1. Pca2₁ HfO2 with Zr on 75% of cation sites, the dopants filling neighbouring cation planes one after another along b, stress-free, Zr24Hf8O64 cell, single domain, axis 1 the long one and 3 along the polarization as counted from fluorite: PBEsol (remark: not checked against measurements) piezoelectric constant d33 -2.4 pm/V, piezoelectric constant d31 -2.3 pm/V, piezoelectric constant d32 -2.7 pm/V, piezoelectric constant d15 -2.9 pm/V, piezoelectric constant d24 9.0 pm/V, piezoelectric constant d33,f of a clamped film (along c) -4.08 pm/V
2. Al0.75Sc0.25N:P (wurtzite, 4.17% of anion sites substituted), stress-free, one quasi-random Al36Sc12P2N46 cell, single domain: r²SCAN+rVV10 (remark: this method missed its lab check) piezoelectric constant d33 11.7 pm/V, piezoelectric constant d31 -4.3 pm/V, piezoelectric constant d15 -2.5 pm/V, piezoelectric constant d33,f of a clamped film (along c) 7.70 pm/V
3. Pca2₁ ZrO2 with Ga on 3.12% and Ta on 3.12% of the cation sites, stress-free, one quasi-random Zr30GaTaO64 cell, single domain, axis 1 the long one and 3 along the polarization as counted from fluorite: HSE06 (remark: not checked against measurements) piezoelectric constant d33 -1.7 pm/V, piezoelectric constant d31 -6.4 pm/V, piezoelectric constant d32 -2.5 pm/V, piezoelectric constant d15 -5.5 pm/V, piezoelectric constant d24 8.1 pm/V, piezoelectric constant d33,f of a clamped film (along c) -3.94 pm/V
4. orthorhombic (oIII, Pca2_1) HfO2 with 6.25% of its oxygen sites left vacant without charge compensation, stress-free, Hf32O60 cell, single domain, axis 1 the long one and 3 along the polarization as counted from fluorite: LDA (remark: not checked against measurements) piezoelectric constant d33 -6.4 pm/V, piezoelectric constant d31 -0.2 pm/V, piezoelectric constant d32 -1.8 pm/V, piezoelectric constant d15 -0.6 pm/V, piezoelectric constant d24 8.2 pm/V, piezoelectric constant d33,f of a clamped film (along c) -7.14 pm/V
5. polar orthorhombic (Pca21) Hf0.5Zr0.5O2 with Sm on 18.8% of the cation sites and compensating vacancies on 4.69% of the O sites, stress-free, one quasi-random Hf13Zr13Sm6O61 cell, single domain, axis 1 the long one and 3 along the polarization as counted from fluorite: r2SCAN (remark: not checked against measurements; the polar phase is strongly distorted; a more distorted form of the stress-free polar phase is lower) piezoelectric constant d33 -1.5 pm/V, piezoelectric constant d31 1.4 pm/V, piezoelectric constant d32 -1.4 pm/V, piezoelectric constant d15 0.4 pm/V, piezoelectric constant d24 10.9 pm/V, piezoelectric constant d33,f of a clamped film (along c) -1.65 pm/V
6. w-Al0.67Sc0.33N:In with In at 12.5% of cation sites, stress-free, one quasi-random Al26Sc16In6N48 cell, single domain: PBEsol (remark: the same calculation in r2SCAN+rVV10 missed its lab check) piezoelectric constant d33 24.6 pm/V, piezoelectric constant d31 -9.1 pm/V, piezoelectric constant d15 -3.2 pm/V, piezoelectric constant d33,f of a clamped film (along c) 12.61 pm/V
7. wz-AlN:Be,Hf with 4.17% Be and 4.17% Hf as percentages of all cation sites, stress-free, one quasi-random Al44Be2Hf2N48 cell, single domain: r2SCAN (remark: the same calculation in r2SCAN+rVV10 missed its lab check) piezoelectric constant d33 6.0 pm/V, piezoelectric constant d31 -2.3 pm/V, piezoelectric constant d15 -2.3 pm/V, piezoelectric constant d33,f of a clamped film (along c) 4.48 pm/V
8. ZrO2:Al (Pca2₁, 18.8% cation-site substitution, 4.69% of O sites vacant for charge balance), stress-free, one quasi-random Zr26Al6O61 cell, single domain, axis 1 the long one and 3 along the polarization as counted from fluorite: r²SCAN+rVV10 (remark: not checked against measurements; the polar phase is strongly distorted; functionals disagree widely) piezoelectric constant d33 -0.6 pm/V, piezoelectric constant d33,f of a clamped film (along c) -1.22 pm/V
9. w-AlN:Gd with Gd at 4.17% of cation sites, stress-free, one quasi-random Al46Gd2N48 cell, single domain: HSE06 (remark: the same calculation in r2SCAN+rVV10 missed its lab check) piezoelectric constant d33 6.0 pm/V, piezoelectric constant d31 -2.5 pm/V, piezoelectric constant d15 -3.1 pm/V, piezoelectric constant d33,f of a clamped film (along c) 4.42 pm/V
10. wz-AlN:Ga,Lu with 4.17% Ga and 4.17% Lu as percentages of all cation sites, stress-free, one quasi-random Al44Ga2Lu2N48 cell, single domain: HSE06 (remark: the same calculation in r2SCAN+rVV10 missed its lab check) piezoelectric constant d33 6.0 pm/V, piezoelectric constant d31 -2.5 pm/V, piezoelectric constant d15 -2.8 pm/V, piezoelectric constant d33,f of a clamped film (along c) 4.39 pm/V
11. w-GaN:Nd with Nd at 8.33% of cation sites, stress-free, one quasi-random Ga44Nd4N48 cell, single domain: HSE06 (remark: the same calculation in r2SCAN+rVV10 missed its lab check) piezoelectric constant d33 4.1 pm/V, piezoelectric constant d31 -2.0 pm/V, piezoelectric constant d15 -3.6 pm/V, piezoelectric constant d33,f of a clamped film (along c) 2.87 pm/V
12. wurtzite GaN with Mg on 25% of the cation sites and Ta on 12.5% of the cation sites, stress-free, one quasi-random Ga30Mg12Ta6N48 cell, single domain: r²SCAN+rVV10 (remark: this method missed its lab check) piezoelectric constant d33 7.0 pm/V, piezoelectric constant d31 -2.8 pm/V, piezoelectric constant d15 -3.3 pm/V, piezoelectric constant d33,f of a clamped film (along c) 4.80 pm/V
13. wz-GaN:Zn,Si with 4.17% Zn and 4.17% Si as percentages of all cation sites, stress-free, one quasi-random Ga44Zn2Si2N48 cell, single domain: LDA (remark: the same calculation in r2SCAN+rVV10 missed its lab check) piezoelectric constant d33 2.7 pm/V, piezoelectric constant d31 -1.5 pm/V, piezoelectric constant d15 -3.3 pm/V, piezoelectric constant d33,f of a clamped film (along c) 1.98 pm/V
14. wurtzite Al0.75Sc0.25N doped with Zn on 18.8% of cation sites and charge-compensated by vacancies on 6.25% of the N sites, stress-free, one quasi-random Al27Sc12Zn9N45 cell, single domain: r2SCAN (remark: the same calculation in r2SCAN+rVV10 missed its lab check) piezoelectric constant d33 18.5 pm/V, piezoelectric constant d31 -6.6 pm/V, piezoelectric constant d15 -2.5 pm/V, piezoelectric constant d33,f of a clamped film (along c) 10.98 pm/V
15. polar orthorhombic (Pca21) HfO2 with Y on 12.5% of the cation sites and compensating vacancies on 3.12% of the O sites, with the dopants filling adjacent cation planes in turn, normal to the polar phase's a axis, stress-free, Hf28Y4O62 cell, single domain, axis 1 the long one and 3 along the polarization as counted from fluorite: r²SCAN+rVV10 (remark: not checked against measurements) piezoelectric constant d33 -2.3 pm/V, piezoelectric constant d31 0.4 pm/V, piezoelectric constant d32 -2.8 pm/V, piezoelectric constant d15 -0.3 pm/V, piezoelectric constant d24 9.9 pm/V, piezoelectric constant d33,f of a clamped film (along c) -3.05 pm/V
16. wz-GaN:Ca,Zr with 8.33% Ca and 8.33% Zr as percentages of all cation sites, stress-free, one quasi-random Ga40Ca4Zr4N48 cell, single domain: LDA (remark: the same calculation in r2SCAN+rVV10 missed its lab check) piezoelectric constant d33 6.1 pm/V, piezoelectric constant d31 -2.8 pm/V, piezoelectric constant d15 -4.5 pm/V, piezoelectric constant d33,f of a clamped film (along c) 4.03 pm/V
17. wz-GaN:Ca,Ti with 16.7% Ca and 16.7% Ti as percentages of all cation sites, stress-free, one quasi-random Ga32Ca8Ti8N48 cell, single domain: HSE06 (remark: the same calculation in r2SCAN+rVV10 missed its lab check) piezoelectric constant d33 6.7 pm/V, piezoelectric constant d31 -3.0 pm/V, piezoelectric constant d15 -3.3 pm/V, piezoelectric constant d33,f of a clamped film (along c) 4.10 pm/V
18. Pca2₁ Hf0.5Zr0.5O2 with In on 3.12% and Ta on 3.12% of the cation sites, stress-free, one quasi-random Hf15Zr15InTaO64 cell, single domain, axis 1 the long one and 3 along the polarization as counted from fluorite: HSE06 (remark: not checked against measurements) piezoelectric constant d33 -1.7 pm/V, piezoelectric constant d31 -5.0 pm/V, piezoelectric constant d32 -1.7 pm/V, piezoelectric constant d15 -4.1 pm/V, piezoelectric constant d24 6.1 pm/V, piezoelectric constant d33,f of a clamped film (along c) -3.47 pm/V
19. wurtzite GaN with Be on 4.17% of the cation sites and Sn on 4.17% of the cation sites, stress-free, one quasi-random Ga44Be2Sn2N48 cell, single domain: HSE06 (remark: the same calculation in r2SCAN+rVV10 missed its lab check) piezoelectric constant d33 2.6 pm/V, piezoelectric constant d31 -1.4 pm/V, piezoelectric constant d15 -2.9 pm/V, piezoelectric constant d33,f of a clamped film (along c) 1.97 pm/V
20. wz-GaN:Be,Si with 8.33% Be and 8.33% Si as percentages of all cation sites, stress-free, one quasi-random Ga40Be4Si4N48 cell, single domain: PBEsol (remark: the same calculation in r2SCAN+rVV10 missed its lab check) piezoelectric constant d33 2.3 pm/V, piezoelectric constant d31 -1.3 pm/V, piezoelectric constant d15 -2.7 pm/V, piezoelectric constant d33,f of a clamped film (along c) 1.66 pm/V
21. Pca2₁ HfO2 with In on 3.12% and Nb on 3.12% of the cation sites, stress-free, one quasi-random Hf30InNbO64 cell, single domain, axis 1 the long one and 3 along the polarization as counted from fluorite: r2SCAN (remark: not checked against measurements) piezoelectric constant d33 -1.5 pm/V, piezoelectric constant d31 -4.5 pm/V, piezoelectric constant d32 -1.6 pm/V, piezoelectric constant d15 -3.6 pm/V, piezoelectric constant d24 6.7 pm/V, piezoelectric constant d33,f of a clamped film (along c) -3.22 pm/V
22. w-Al0.83Sc0.17N:Lu with Lu at 2.08% of cation sites, stress-free, one quasi-random Al39Sc8LuN48 cell, single domain: r2SCAN (remark: the same calculation in r2SCAN+rVV10 missed its lab check) piezoelectric constant d33 10.1 pm/V, piezoelectric constant d31 -3.9 pm/V, piezoelectric constant d15 -2.7 pm/V, piezoelectric constant d33,f of a clamped film (along c) 6.69 pm/V
23. w-ZnO:Ca with Ca at 33.3% of cation sites, stress-free, one quasi-random Zn32Ca16O48 cell, single domain: r²SCAN+rVV10 (remark: this method missed its lab check) piezoelectric constant d33 50.5 pm/V, piezoelectric constant d31 -20.9 pm/V, piezoelectric constant d15 -12.2 pm/V, piezoelectric constant d33,f of a clamped film (along c) 15.60 pm/V
24. wz-ZnO:Li,In with 16.7% Li and 16.7% In as percentages of all cation sites, stress-free, one quasi-random Zn32Li8In8O48 cell, single domain: r²SCAN+rVV10 (remark: this method missed its lab check) piezoelectric constant d33 45.7 pm/V, piezoelectric constant d31 -18.6 pm/V, piezoelectric constant d15 -16.2 pm/V, piezoelectric constant d33,f of a clamped film (along c) 17.93 pm/V